First-principles data

AlH2(hfac) adsorbed on Rh(111), hfac: hexafluoroacetylacetonate
functional: optB88-vdW//rev-vdW-DF2
remark: the same calculation in rev-vdW-DF2 missed its lab check on binding energies; some starts fell apart, so it may be short-lived
harmonic free energy of adsorption at 10 Pa (200 °C): -1.49 eV
harmonic free energy of adsorption at 10 Pa (300 °C): -1.17 eV
harmonic free energy of adsorption at 10 Pa (400 °C): -0.86 eV

Ga2O3 (amorphous), O atom (bonded to 3 Ga; 2.80 Å from the defect) at interstitial H (charge +1; as a hydroxyl; nearest metals Ga at 2.3 Å, Ga at 2.6 Å, Ga at 2.7 Å, Ga at 2.8 Å and Ga at 2.9 Å)
functional: HSE06 on r²SCAN geometries
remark: such values missed their lab check; a learned potential made the glass; includes a lasting rearrangement of the glass
quadrupole coupling C_Q of ¹⁷O: 6.53 MHz

InGaZnO4 (indium gallium zinc oxide) (No. 10), complex of antisite Zn on the Ga sublattice and antisite Zn on the Ga sublattice, Ga and Zn ordered in rows, charge +1, spin 3/2, about Cs symmetry, nucleus: O with 2 Ga at 1.91 to 2.15 Å and 2 Zn at 1.98 to 2.01 Å, 4.32 Å from the atom with the most spin, mean of 2 alike
functional: r²SCAN on HSE06 geometries
remark: in a test radical the isotropic part was over 25% off the all-electron value
isotropic ¹⁷O hyperfine coupling a: -3.06 MHz
axial ¹⁷O hyperfine coupling b (A∥ = a + 2b): -3.57 MHz

Si2N2O (Cmc21), Al on Si's site next to interstitial H, charge -1, spin 1/2, about C1 symmetry, nucleus: Si with 1 O at 1.62 Å and 3 N at 1.71 to 1.73 Å, 2.89 Å from the atom with the most spin
functional: HSE06 hybrid DFT
remark: this charge is never the stable one
net spin on the atom (in its Voronoi cell): -0.001 electrons
net p spin on the atom (in its PAW sphere): -0.001 electrons

gaseous Me2S⁺, doublet, cation of: dimethyl sulfide
functional: ωB97X-D3(BJ)
zero-point energy: 2.038 eV

P42/nmc tetragonal modification of Hf0.5Zr0.5O2, -2% biaxial strain relative to the polar phase's (001) plane, lowest-energy orientation for this phase, one Hf16Zr16O64 SQS cell
functional: DFT (PBEsol)
remark: not checked against measurements
calculated band gap: 4.12 eV

Al-terminated CsCl-type NiAl(111) with one adsorbed O atom per cell, 128 Å² surface cell
functional: r2SCAN meta-GGA
mean Al-O bond length between added atoms and the substrate: 1.84 Å
mean Ni-O bond length between added atoms and the substrate: 1.97 Å

aqueous conversion of [NbO(C2H3O2)(OH)2(H2O)] (distorted octahedral, singlet, ligand bound by 2 carboxyl O) to [NbO(C2H3O2)(OH)2(H2O)2] (octahedral, singlet, ligand bound by 1 carboxyl O), balanced by liquid water; ligand, in any protonation state: acetate
functional: ωB97M-V/SMD//B3LYP-D4 with no outer waters
remark: not checked against measurements
standard Gibbs energy change at 25 °C: 8.2 kJ/mol

gas-phase dissociation iPr-amd⁺ (rearranged) → CH3CHNC(CH3)NCH(CH3)2 + CH3⁺, parent molecule: the neutral radical of the N,N'-diisopropylacetamidinato ligand
functional: ωB97M-V//ωB97X-D3(BJ)
remark: not checked against measurements
dissociation energy at 0 K: 5.30 eV

wurtzite AlN alloyed with Be and Hf at 8.33% and 8.33% of the cation sites, respectively, fully relaxed, single Al40Be4Hf4N48 SQS
functional: r²SCAN+rVV10
effective coordination number of Al: 4.0
mean bond length of Al: 1.891 Å
effective coordination number of Be: 3.9
mean bond length of Be: 1.837 Å
effective coordination number of Hf: 4.0
mean bond length of Hf: 2.027 Å

gas-phase reaction TeCl(SH) → TeCl + SH
functional: ωB97M(2)//PBE0-D3(BJ)
remark: not checked against measurements; spin-orbit coupling is treated only roughly
bond dissociation enthalpy at 298 K: 221.3 kJ/mol

gas-phase reaction PdBr2 → PdBr + Br
functional: PBE0-D3(BJ)
remark: not checked against measurements; a ground state's spin is unsure
bond dissociation enthalpy at 298 K: 182.3 kJ/mol
reaction entropy at 298 K and 1 bar: 116 J/(mol K)